- D022 vanadium trialuminide: GGA-PBE (remark: doubtful) density of states within about 0.2 eV of the Fermi energy 0.199 states/eV per atom
- In2GaP3 in P-3m1: DFT-LDA atomic volume 19 Å3/atom